DFT results

Within MACE-MPA-0 (machine-learned potential), a neutral Zr antisite on the Ga site in SnGaZr₄C₂ (P6̄m2) (32-atom cell, μ_i = μ_i(pure element)) is found to have a defect formation energy of 1.4 eV.
Within mBEEF, a neutral vacancy on the Cr sublattice in Ir₅Cr (Amm2) (supercell of 36 atoms, under chromium-rich conditions) (remark: doubtful: it includes the strain energy of another functional's geometry) is found to have a defect formation energy of 2.6 eV.
A neutral Cu interstitial in Ag2MnGeS4 (I-4) (32-atom cell, from the pure elements) was studied in OFR2 (remark: doubtful: it includes the strain energy of another functional's geometry), where its defect formation energy equals 1.2 eV.
A neutral vacancy on the Ta sublattice in CuTaGe₂ (P4/nmm) (32-atom cell, μ_i = μ_i(pure element)) was studied in SOGGA (remark: doubtful: it includes the strain energy of another functional's geometry), where its defect formation energy equals 1.9 eV.
Within GGA-PBEsol, a neutral vacancy on the Cu sublattice (next to 4 Ag, 6 Cu and 2 Ti) in Cu₄AgTi₃ (Pmm2) (32-atom cell, μ_i = μ_i(pure element)) is found to have a defect formation energy of 1.1 eV.
Within GGA-PBEsol, a neutral vacancy on the Si sublattice (site 6 of 6) in Si₃GeSn₂ (P3m1) (36-atom cell, μ_i = μ_i(pure element)) (remark: doubtful: a label or description may not fit the structure that was computed) is found to have a defect formation energy of 1.1 eV.
Within r²SCAN, a neutral vacancy on the Ag sublattice in AgAt (F4̄3m) (supercell of 32 atoms, under astatine-rich conditions) is found to have a defect formation energy of -0.3 eV.
Within r2SCAN+D4, a neutral vacancy on the Cu sublattice in CuAsO₄ (C2/c) (36-atom cell, μ_i = μ_i(pure element)) is found to have a defect formation energy of 6.6 eV.
A neutral vacancy on the P sublattice in Zr₄PN₂ (Cmcm) (28-atom cell, μ_i = μ_i(pure element)) was studied in r²SCAN, where its defect formation energy equals 3.3 eV.
Within GGA-PBEsol, a neutral vacancy on the Se sublattice in LiCsSeO₄ (F4̄3m) (56-atom cell, μ_i = μ_i(pure element)) (remark: doubtful: the cell's symmetry or starting geometry may have kept it from a lower structure) is found to have a defect formation energy of 11.2 eV.
A neutral Mg antisite on the Bi site in BiAuPd₄Mg₂ (R3̄m) (32-atom cell, μ_i = μ_i(pure element)) was studied in GGA-PBEsol, where its defect formation energy equals -0.8 eV.
A neutral vacancy on the Zr sublattice in Zr₂MnIn₂S₆ (C2/m) (33-atom cell, μ_i = μ_i(pure element)) was studied in r²SCAN (remark: not the ground state), where its defect formation energy equals 6.7 eV.
A neutral Rh antisite on the Mg site in Zn₃Rh₄Mg (R3̄m) (32-atom cell, μ_i = μ_i(pure element)) was studied in PET-OMAD-S (machine-learned potential), where its defect formation energy equals 1.2 eV.
Within optB88-vdW, a neutral vacancy on the Ru sublattice (site 2 of 2) in Al₆Rh₂CoRu₃ (Cmmm) (36-atom cell, μ_i = μ_i(pure element)) (remark: doubtful: it includes the strain energy of another functional's geometry) is found to have a defect formation energy of 1.5 eV.
A neutral Al-on-As antisite (site 3 of 7) in Ga7AlAs7Sb (R3m) (48-atom cell, from the pure elements) was studied in PET-OMat-S+D3(BJ) (machine-learned potential), where its defect formation energy equals 3.2 eV.
Within r²SCAN, a neutral Ca antisite on the Ga site in Ga₄V₂Ca (I4/mmm) (28-atom cell, μ_i = μ_i(pure element)) is found to have a defect formation energy of 3.2 eV.
Within GGA-PBEsol, a neutral N antisite on the C site in Zr₂Hf₂CN₃ (R3̄m) (32-atom cell, μ_i = μ_i(pure element)) (remark: doubtful) is found to have a defect formation energy of -2.0 eV.
A neutral F vacancy (next to 1 Hg and 2 Li) in Li2HgHF6 (C2/m) (30-atom cell, from the pure elements) was studied in r2SCAN+SOC (remark: doubtful: it includes the strain energy of another functional's geometry), where its defect formation energy equals 1.2 eV.
A neutral In antisite on the Pt site in In₃Pt₂Y₂ (C2/m) (28-atom cell, μ_i = μ_i(pure element)) was studied in revTPSS (remark: doubtful: it includes the strain energy of another functional's geometry), where its defect formation energy equals 1.6 eV.
Within BEEF-vdW, a neutral Ga vacancy (site 1 of 4) in InGa2AsSb2 (Pm) (24-atom cell, from the pure elements) (remark: doubtful: it includes the strain energy of another functional's geometry) is found to have a defect formation energy of 1.2 eV.
Within PET-OMat-S (machine-learned potential), a neutral vacancy on the S sublattice (next to 1 Ni) in a sheet of Ta₂NiS₆ (27-atom cell, μ_i = μ_i(pure element)) is found to have a defect formation energy of 2.2 eV.
A neutral Mg antisite on the Mn site in MnMgLi₂F₆ (R3) (40-atom cell, μ_i = μ_i(pure element)) was studied in GGA-PBEsol, where its defect formation energy equals -3.9 eV.
Within SevenNet-0 (machine-learned potential), a neutral vacancy on the Sb sublattice in Co₂RhNb₈Sb₄ (I4̄2m) (30-atom cell, μ_i = μ_i(pure element)) is found to have a defect formation energy of 1.7 eV.
A neutral vacancy on the Pt sublattice (next to 3 S and 3 Se) in Pt₂TaSSe₅ (P3m1) (36-atom cell, μ_i = μ_i(pure element)) was studied in HSE06+D3(BJ) (remark: doubtful: it includes the strain energy of another functional's geometry), where its defect formation energy equals 5.1 eV.
A neutral Se vacancy (next to 2 Au) in SrAuBiSe3 (P21/m) (24-atom cell, from the pure elements) was studied in GGA-PBEsol, where its defect formation energy equals 1.4 eV.
A neutral vacancy on the O sublattice in ZnLa₂O₂ (I4/mmm) (25-atom cell, μ_i = μ_i(pure element)) was studied in MACE-MPA-0 (machine-learned potential), where its defect formation energy equals 6.0 eV.
Within HSE06, a neutral Al vacancy (site 2 of 4) in In3Al4P4Sb3 (R3m) (42-atom cell, from the pure elements) (remark: doubtful: it includes the strain energy of another functional's geometry) is found to have a defect formation energy of 1.5 eV.
Within SevenNet-l3i5 (machine-learned potential), neutral interstitial Yb in CoYbCsS₃ (Cmcm) (36-atom cell, μ_i = μ_i(pure element)) is found to have a defect formation energy of -3.1 eV.
The neutral H interstitial in Bi₂Ti₆N (P3̄m1) (27-atom cell, μ_i = μ_i(pure element)) was studied in GGA-PBEsol, where its defect formation energy equals -0.9 eV.
Within PET-OMat-S+D3(BJ) (machine-learned potential), a neutral vacancy on the Ga sublattice (site 2 of 2) in GaInSe₂ (P3m1) (32-atom cell, μ_i = μ_i(pure element)) is found to have a defect formation energy of 1.9 eV.
Within PET-OMat-S (machine-learned potential), a neutral vacancy on the Al sublattice (site 3 of 3) in Al₉YCa₂ (R3̄m) (48-atom cell, μ_i = μ_i(pure element)) is found to have a defect formation energy of 0.9 eV.
A neutral vacancy on the As sublattice (next to 1 As, 2 Au and 1 Ni) in Au₃NiAs₈ (R3̄) (24-atom cell, μ_i = μ_i(pure element)) was studied in PET-OMAD-S (machine-learned potential), where its defect formation energy equals 1.4 eV.